Calculated properties

DFT (PBEsol) run on cubic Ru3Ir (Pm-3m) finished: density of electronic states g(E) within roughly 0.4 eV on either side of the Fermi level = 0.961 states/eV per atom, VRH shear modulus G = 239.0 GPa, aggregate Young's modulus Y (VRH) = 586.7 GPa, highest Γ-point phonon frequency of the simulation cell = 165.6 cm^-1, mixing energy relative to Ir and Ru in the Fm-3m structure = -67.66 meV atom⁻¹, Voigt-Reuss-Hill Poisson ratio ν_VRH = 0.227
SCAN run on tetragonal Si2GeC (P-4m2) finished: density of electronic states g(E) within roughly 0.4 eV on either side of the Fermi level = 0.125 states/eV per atom
PW91 run on cubic AgPb3 (Pm-3m) finished: density of electronic states g(E) within roughly 0.4 eV on either side of the Fermi level = 0.419 states/eV per atom
DFT (PBE) run on tetragonal ScPbSe2 (P4/mmm) finished: density of electronic states g(E) within roughly 0.4 eV on either side of the Fermi level = 0.672 states/eV per atom, ΔE_mix vs. Fm-3m ScSe and Fm-3m PbSe = 210.8 meV atom⁻¹
DFT-LDA run on ZrNi2Si2 (Fmmm) finished: density of electronic states g(E) within roughly 0.4 eV on either side of the Fermi level = 0.593 states/eV per atom
WC run on trigonal La3CdHg2 (P-3m1) finished: density of electronic states g(E) within roughly 0.4 eV on either side of the Fermi level = 1.141 states/eV per atom
DFT-LDA run on L12 TaIr3 finished: density of electronic states g(E) within roughly 0.4 eV on either side of the Fermi level = 0.386 states/eV per atom
WC run on Ru2AlSi (P4/mmm) finished: density of electronic states g(E) within roughly 0.4 eV on either side of the Fermi level = 0.390 states/eV per atom